Calculated properties

Compound  Case  Functional  Remark  Result
non-crystalline In–Ga–Zn oxide with [In]:[Ga]:[Zn] = 5:1:6  O atom (bonded to 1 In and 2 Zn; 2.81 Å from the defect) at an O vacancy holding two H (charge +2; as one H on metal and a hydroxyl; the missing O was bonded to 3 In; nearest metals In at 2.0 Å, In at 2.3 Å, In at 2.6 Å, In at 2.9 Å and In at 3.3 Å)  LAK on r²SCAN geometries  such values missed their lab check; a learned potential made the glass; the sign means little, as η is near 1  quadrupole coupling C_Q of ¹⁷O -2.93 MHz
amorphous InGaZnO4 (cooled at 3 K/ps)  O atom (bonded to 1 In, 2 Ga and 1 Zn; to 1 In, 1 Ga and 1 Zn without the defect; 3.46 Å from the defect) at an O vacancy (charge +2; the missing O was bonded to 1 In, 1 Ga and 2 Zn; nearest metals Zn at 1.8 Å, Zn at 1.8 Å, Ga at 2.7 Å, In at 3.0 Å and Zn at 3.0 Å)  r²SCAN  such values missed their lab check; a learned potential made the glass; includes a lasting rearrangement of the glass  quadrupole coupling C_Q of ¹⁷O -1.90 MHz; field-gradient asymmetry η 0.50
non-crystalline In–Ga–Zn oxide with [In]:[Ga]:[Zn] = 1:3:6  O atom (bonded to 1 Ga and 3 Zn; 2.74 Å from the defect) at an O vacancy holding one H (charge -1; as H on metal; the missing O was bonded to 1 Ga and 2 Zn; nearest metals Ga at 1.5 Å, Zn at 1.7 Å, Zn at 1.8 Å, Zn at 2.7 Å and Ga at 3.3 Å)  LAK on r²SCAN geometries  such values missed their lab check; a learned potential made the glass; metals trap two of the electrons, and in HSE06 such forms are almost never as stable as charge +1  quadrupole coupling C_Q of ¹⁷O 2.13 MHz
amorphous In-Ga mixed oxide with a molar In-to-Ga ratio of 1:2  O atom (bonded to 2 In and 1 Ga; 3.91 Å from the defect) at interstitial H (charge -1; as a hydroxyl; nearest metals Ga at 2.5 Å, In at 2.6 Å, Ga at 2.7 Å, In at 2.7 Å and In at 3.5 Å)  HSE06 on r²SCAN geometries  such values missed their lab check; a learned potential made the glass; metals trap two of the electrons, and in HSE06 such forms are almost never as stable as charge +1; includes a lasting rearrangement of the glass  quadrupole coupling C_Q of ¹⁷O 7.11 MHz
non-crystalline In–Ga–Zn oxide with [In]:[Ga]:[Zn] = 2:1:2  O atom (bonded to 1 Ga and 3 Zn; 2.91 Å from the defect) at interstitial H (charge -1; as a hydroxyl; nearest metals Zn at 2.3 Å, Ga at 2.5 Å, Ga at 2.5 Å, Zn at 2.6 Å and Zn at 2.8 Å)  LAK on r²SCAN geometries  such values missed their lab check; a learned potential made the glass; metals trap two of the electrons, and in HSE06 such forms are almost never as stable as charge +1  quadrupole coupling C_Q of ¹⁷O -2.43 MHz
amorphous Ga-Zn mixed oxide with a molar Ga-to-Zn ratio of 2:1  O atom (bonded to 2 Ga and 1 Zn; 3.38 Å from the defect) at an O vacancy (charge 0; the missing O was bonded to 3 Ga; nearest metals Ga at 1.6 Å, Ga at 1.7 Å, Ga at 2.4 Å, Ga at 2.8 Å and Zn at 3.1 Å)  r²SCAN  such values missed their lab check; a learned potential made the glass; includes a lasting rearrangement of the glass  quadrupole coupling C_Q of ¹⁷O 4.92 MHz; field-gradient asymmetry η 0.33
amorphous Ga-Zn mixed oxide with a molar Ga-to-Zn ratio of 5:1  O atom (neighbours Ga at 1.84 Å (which has 4 O), Ga at 1.91 Å (3 O), Ga at 1.96 Å (5 O); 3.35 Å from the defect) at an O vacancy holding one H (charge -1; as H on metal; the missing O was bonded to 3 Ga; nearest metals Ga at 1.6 Å, Ga at 1.8 Å, Ga at 2.1 Å, Ga at 3.4 Å and Ga at 3.4 Å)  r²SCAN  such values missed their lab check; a learned potential made the glass; metals trap two of the electrons, and in HSE06 such forms are almost never as stable as charge +1  quadrupole coupling C_Q of ¹⁷O 5.14 MHz; field-gradient asymmetry η 0.32
non-crystalline In–Ga–Zn oxide with [In]:[Ga]:[Zn] = 1:3:2  O atom (bonded to 1 In, 2 Ga and 1 Zn; to 1 In and 2 Ga without the defect; 2.27 Å from the defect) at an O vacancy (charge +2; the missing O was bonded to 1 In, 1 Ga and 1 Zn; nearest metals Zn at 2.4 Å, In at 2.5 Å, Ga at 2.8 Å, Zn at 3.1 Å and Zn at 3.3 Å)  HSE06 on r²SCAN geometries  such values missed their lab check; a learned potential made the glass  quadrupole coupling C_Q of ¹⁷O -2.80 MHz
amorphous In-Zn mixed oxide with a molar In-to-Zn ratio of 1:5  O atom (bonded to 1 In and 3 Zn; 3.43 Å from the defect) at interstitial H (charge -1; as a hydroxyl; nearest metals Zn at 2.4 Å, Zn at 2.5 Å, Zn at 2.5 Å, Zn at 2.6 Å and Zn at 2.7 Å)  r²SCAN  such values missed their lab check; a learned potential made the glass; metals trap two of the electrons, and in HSE06 such forms are almost never as stable as charge +1; includes a lasting rearrangement of the glass; the sign means little, as η is near 1  quadrupole coupling C_Q of ¹⁷O -3.12 MHz; field-gradient asymmetry η 1
amorphous In-Zn mixed oxide with a molar In-to-Zn ratio of 1:3  O atom (bonded to 1 In and 3 Zn at 2.00 to 2.12 Å), defect-free, quenched sample 4  LAK on r²SCAN geometries  such values missed their lab check; a learned potential made the glass; the sign means little, as η is near 1  quadrupole coupling C_Q of ¹⁷O 1.36 MHz
Ga<sub>2</sub>O<sub>3</sub> with an amorphous structure  O atom (bonded to 3 Ga; to 4 Ga without the defect; 3.66 Å from the defect) at an O vacancy (charge +2; the missing O was bonded to 2 Ga; nearest metals Ga at 2.4 Å, Ga at 2.7 Å, Ga at 3.0 Å, Ga at 3.3 Å and Ga at 3.5 Å)  LAK on r²SCAN geometries  such values missed their lab check; a learned potential made the glass  quadrupole coupling C_Q of ¹⁷O 4.86 MHz
amorphous In-Zn mixed oxide with a molar In-to-Zn ratio of 1:2  O atom (bonded to 1 In and 3 Zn at 1.95 to 2.25 Å), defect-free, quenched sample 1  HSE06 on r²SCAN geometries  such values missed their lab check; a learned potential made the glass  quadrupole coupling C_Q of ¹⁷O -3.47 MHz
non-crystalline In–Ga–Zn oxide with [In]:[Ga]:[Zn] = 5:1:3  O atom (bonded to 1 In, 1 Ga and 2 Zn; 2.61 Å from the defect) at an O vacancy holding two H (charge 0; as two H on metals; the missing O was bonded to 3 In and 1 Ga; nearest metals Ga at 1.9 Å, In at 2.3 Å, In at 2.3 Å, In at 2.4 Å and In at 3.5 Å)  HSE06 on r²SCAN geometries  such values missed their lab check; a learned potential made the glass  quadrupole coupling C_Q of ¹⁷O 3.46 MHz